Computed values

gaseous SeCl(SH), name: chloro(sulfanyl)selenium by binary-encounter-Bethe (BEB) theory on G0W0 levels//ωB97X-D3(BJ) (remark: not checked against measurements) -> kiz (Maxwellian, Te = 2 eV) 4.4e-16 m³/s, kiz (Maxwellian, Te = 3 eV) 3.4e-15 m³/s, kiz (Maxwellian, Te = 5 eV) 2e-14 m³/s, kiz (Maxwellian, Te = 10 eV) 9.6e-14 m³/s
gaseous Ir(hfac), name: (hexafluoroacetylacetonato)iridium by binary-encounter-Bethe (BEB) theory on G0W0 levels//ωB97X-D3(BJ) (remark: not checked against measurements) -> kiz (Maxwellian, Te = 2 eV) 1.1e-15 m³/s, kiz (Maxwellian, Te = 3 eV) 6.6e-15 m³/s, kiz (Maxwellian, Te = 5 eV) 3.4e-14 m³/s, kiz (Maxwellian, Te = 10 eV) 1.6e-13 m³/s